Si(111), with one Cl on each top Si atom, then modified (Cl replaced by F: 2.6 per nm²), recoil ejection of F from the surface, kick along the outward normal to the F atom, which has 1 F-Si bond to the surface and lies 0.45 Å below the highest atom, 1.15 nm² cell at 0 K, one trajectory after a recoil of 6.708 eV / r²SCAN molecular dynamics / site-projected magnetic moment of the F (atomic spheres) at 6.86 fs: 0.00 μ_B / site-projected magnetic moment of the F (atomic spheres) at 15.3 fs: 0.00 μ_B / site-projected magnetic moment of the F (atomic spheres) at 24.26 fs: 0.00 μ_B / site-projected magnetic moment of the F (atomic spheres) at 38.11 fs: 0.49 μ_B / site-projected magnetic moment of the F (atomic spheres) at 55.44 fs: 0.54 μ_B